Simulation summary

PtAgCuAl3 (space group Pmm2, orthorhombic), neutral antisite aluminum on the copper sublattice, 24-site supercell / DFT-r2SCAN / density of states N(E) averaged over approximately EF ± 0.4 eV 0.364 states/eV per atom
Hf3ZrSe6Te2 (space group P2/m, monoclinic) / MS1 / density of states N(E) averaged over approximately EF ± 0.4 eV 0.146 states/eV per atom
In5S7 (space group C2/m, monoclinic) / DFT-HSE06 / density of states N(E) averaged over approximately EF ± 0.4 eV 0.128 states/eV per atom
Hf6Zr2Mn (space group P-62m, hexagonal), neutral hafnium vacancy (14-fold site), 27-site supercell / DFT (LDA) / density of states N(E) averaged over approximately EF ± 0.4 eV 1.243 states/eV per atom
InSnBi (space group P3m1, trigonal) / DFT-PBEsol / density of states N(E) averaged over approximately EF ± 0.4 eV 0.541 states/eV per atom
Nb2CoNi3 (space group P63/mmc, hexagonal) / DFT-HSE06 / density of states N(E) averaged over approximately EF ± 0.4 eV 0.510 states/eV per atom / spin polarisation in the vicinity of the Fermi level -5.05 % / maximum site-projected spin moment 2.006 μB
Sc4Au3In (space group R-3m, rhombohedral), neutral antisite scandium on the gold sublattice (8-fold site), 32-site supercell / DFT-r2SCAN / density of states N(E) averaged over approximately EF ± 0.4 eV 0.863 states/eV per atom
SrPdP (space group I41md, tetragonal), phosphorus-site chlorine, sublattice concentration 1/10 / AM05 / density of states N(E) averaged over approximately EF ± 0.4 eV 0.425 states/eV per atom
HfNbRh6 (space group P4/mmm, tetragonal), neutral antisite hafnium on the niobium sublattice, 32-site supercell / DFT-r2SCAN / density of states N(E) averaged over approximately EF ± 0.4 eV 0.720 states/eV per atom
BaIn4Ga3 (space group P4/mmm) / r²SCAN+D4+SOC / density of states N(E) averaged over approximately EF ± 0.4 eV 0.308 states/eV per atom
D024 TiPd3, titanium-site platinum (site 1 of 2), sublattice concentration 1/12 / DFT-HSE06 / density of states N(E) averaged over approximately EF ± 0.4 eV 0.248 states/eV per atom
YScNb3C4 (space group Cm, monoclinic) / MS1 / density of states N(E) averaged over approximately EF ± 0.4 eV 0.319 states/eV per atom
Mn2Fe5Ni7 (space group P4/mmm, tetragonal) / TM / density of states N(E) averaged over approximately EF ± 0.4 eV 0.892 states/eV per atom / spin polarisation in the vicinity of the Fermi level 3.56 % / maximum site-projected spin moment 2.602 μB
ordered Hf0.5Ti0.5Cr2 (space group F-43m, cubic), neutral antisite hafnium on the chromium sublattice, 24-site supercell / WC / density of states N(E) averaged over approximately EF ± 0.4 eV 0.805 states/eV per atom
NbO (space group Pm-3m), Li substituting for Nb, 8.33% Li / DFT (LDA) / density of states N(E) averaged over approximately EF ± 0.4 eV 0.367 states/eV per atom
La3Y12Sc (space group P4/mmm, tetragonal), neutral antisite scandium on the lanthanum sublattice (site 2 of 2), 32-site supercell / DFT-PBEsol / density of states N(E) averaged over approximately EF ± 0.4 eV 1.578 states/eV per atom
MnNiGe (space group Pnma) / DFT-r2SCAN / density of states N(E) averaged over approximately EF ± 0.4 eV 0.428 states/eV per atom / spin polarisation in the vicinity of the Fermi level -14.55 % / maximum site-projected spin moment 3.592 μB
NbTe3, ultrathin sheet / DFT-PBEsol / density of states N(E) averaged over approximately EF ± 0.4 eV 0.465 states/eV per atom
Ba3Pt3Ga (space group P-1, triclinic), barium-site strontium (next to 2 Ga and 6 Pt), sublattice concentration 1/12 / BEEF-vdW / density of states N(E) averaged over approximately EF ± 0.4 eV 0.453 states/eV per atom
Ti4ZnAl11 (space group P4mm, tetragonal), aluminum-site gallium (site 6 of 7), doped with 4.55% gallium / DFT-PBEsol / density of states N(E) averaged over approximately EF ± 0.4 eV 0.371 states/eV per atom
L12 TaRh3 / HSEsol / density of states N(E) averaged over approximately EF ± 0.4 eV 0.353 states/eV per atom
RuPd7 (space group Fm-3m, cubic) / vdW-DF-C09 / density of states N(E) averaged over approximately EF ± 0.4 eV 1.643 states/eV per atom
Ir7Pt (space group Fm-3m) / OFR2 / density of states N(E) averaged over approximately EF ± 0.4 eV 1.105 states/eV per atom
Ba2CuGa3Ge4 (space group P-4m2, tetragonal), barium-site lanthanum, doped with 25% lanthanum / DFT-PBEsol (remark: doubtful) / density of states N(E) averaged over approximately EF ± 0.4 eV 0.347 states/eV per atom